Simulation summary

formula  system  theory  remark  result
Mg-terminated KMgF3 (001) covered by Bi (0001)  -  r²SCAN+rVV10  this method failed a lab check: a work of adhesion's change between two substrates  interfacial work of separation 0.23 J/m^2; effective work of adhesion min(W_sep, 2γ_metal) 0.23 J/m^2; Young contact angle θY 104 degrees
single-layer MoS2 with an amorphous Hf0.7Ga0.3O1.85 overlayer  -  r²SCAN  a learned potential made the glass; this method failed its lab check  insulator density 7.637 g/cc; electronic contribution to the insulator's dielectric constant 3.803
CoSn2/In2AsP (001) Schottky contact  -  r²SCAN with HSE06 band edges  this method failed its lab check  n-type Schottky barrier -0.03 eV; p-type Schottky barrier 0.78 eV
ErAu/4H-SiC (000-1) Schottky contact  -  r²SCAN with HSE06 band edges  this method failed its lab check; 4f levels left out  n-type Schottky barrier 1.58 eV; p-type Schottky barrier 1.55 eV
hexagonal Zr (0001) on top of cubic BaO (100)  -  r²SCAN+rVV10 with HSE06 band edges  this method failed a lab check: a barrier's change between two metals on one substrate  n-type Schottky barrier 0.07 eV; p-type Schottky barrier 3.16 eV
tetragonal ZnSnAs2 (110)/tetragonal ZnGeAs2 (110) heterointerface  -  r²SCAN+rVV10 with dielectric-dependent hybrid r²SCAN band edges  not checked against measurements  valence-band edge of the film above that of the substrate 0.02 eV; conduction-band edge of the film above that of the substrate -0.33 eV
cuprite Cu2O (110)/orthorhombic Zn2SnO4 (010) [spinel (110)] heterointerface  -  r²SCAN+rVV10 with HSE06 band edges  -  valence-band edge of the film above that of the substrate 1.14 eV; conduction-band edge of the film above that of the substrate 0.27 eV
P4/mmm NbIr(100) on F-43m GaP(110)  -  r²SCAN+rVV10  -  shortest nearest-neighbor distance across the interface 2.23 Å; interface dipole barrier -0.06 eV
Zn0.9375Cd0.0625S/GaAs0.3125P0.6875 heterojunction, coherently strained to (110)-oriented Al0.9375Ga0.0625P  -  HSE06 + spin-orbit coupling  -  valence-band edge of the first layer above that of the second layer -1.301 eV; theoretical bandgap of the first layer 3.130 eV; theoretical bandgap of the second layer 1.969 eV
P4/mcc TaTe4(110) on P42/nmc Nb4O5(100)  -  r²SCAN+rVV10  -  interfacial work of separation 2.15 J/m^2; shortest nearest-neighbor distance across the interface 2.77 Å; work function of the film minus that of the substrate -0.31 eV
SnO2 (110) covered by Cu3Au (111)  -  r²SCAN+rVV10  -  vertical distance across the interface 1.66 Å
YSb/3C-SiC (001) Schottky contact  -  r²SCAN  -  interface energy per unit area 2.08 J/m^2
Fd-3m Ge(100) on F-43m TbNiSb(100)  -  r²SCAN+rVV10 with HSE06 band edges  4f levels left out  valence-band edge of the film above that of the substrate 0.17 eV; conduction-band edge of the film above that of the substrate 0.40 eV
WC-type ZrTe (11-20) on top of hexagonal MoSe2 (0001)  -  r²SCAN+rVV10 with HSE06 band edges  this method failed a lab check: a barrier's change between two metals on one substrate  n-type Schottky barrier 0.37 eV; p-type Schottky barrier 1.03 eV
Cd0.5Mg0.5Se/InP on InP(110)  -  HSE06 + spin-orbit coupling  this method failed a lab check: barrier for electrons  conduction-band edge of the second layer above that of the first layer -0.177 eV
tetragonal Nb3Si2 (100) on top of trigonal BaMg2P2 (10-11)  -  r²SCAN+rVV10 with HSE06 band edges  this method failed a lab check: a barrier's change between two metals on one substrate  n-type Schottky barrier -0.01 eV; p-type Schottky barrier 1.77 eV
Ge_Ga at the InAs/GaSb(001) interface  1.33 x 10^14 cm^-2  HSE06  -  substitutional impurity energy on the gallium site in the bulk region of GaSb, referenced to the principal interface site 0.02 eV; energy of the Ga-site substitutional defect in the fourth atomic layer on the GaSb side, relative to the primary interface site 0.02 eV; energy at the Ga site in the second atomic layer of GaSb relative to the main interface site 0.00 eV
R-3m KLaTe2(10-14) on Ia-3 In2O3(110)  -  r²SCAN+rVV10 with HSE06 band edges  -  valence-band edge of the film above that of the substrate 2.27 eV; conduction-band edge of the film above that of the substrate 1.62 eV
largely disordered Al3Cd gate electrode on amorphous ZrO2, interfacial oxygen 4.5 nm⁻²  -  r²SCAN  a learned potential made the glass; this method failed its lab check  effective work function of the metal on the dielectric 3.418 eV
Hf5Si3/GaAs (110) Schottky contact  -  r²SCAN  -  interface energy per unit area 0.35 J/m^2
GaN with an amorphous La0.8Ta0.2O1.7 overlayer  -  dielectric-dependent PBE0  a learned potential made the glass  theoretical insulator band gap 5.484 eV
orthorhombic CaB2O4 (001)/cubic TiPtGe (110) heterointerface  -  r²SCAN+rVV10 with HSE06 band edges  -  valence-band edge of the film above that of the substrate -3.43 eV; conduction-band edge of the film above that of the substrate 2.29 eV
Si (001) with an amorphous ScTbO3 overlayer  -  r²SCAN with dielectric-dependent hybrid r²SCAN band edges  a learned potential made the glass; this method failed its lab check; 4f levels left out  valence-band edge of the semiconductor above that of the insulator 3.21 eV; internal photoemission threshold 2.74 eV
hexagonal Nb2GaC (0001) covered by monoclinic NbSb2 (10-1)  -  r²SCAN+rVV10  -  interfacial work of separation 2.70 J/m^2; shortest nearest-neighbor distance across the interface 2.64 Å; work function of the film minus that of the substrate 0.08 eV